Calculated properties

Crystal & Space group & Case & Functional & Result \\
\hline
Al₂NAs & P3m1 & - & r²SCAN & lattice constant a 3.533 Å; lattice constant c 5.892 Å \\
BiSn₂Ag & P2₁/m & (010) facet, 13.0 Å thick layer & PBEsol & work function 4.3 eV \\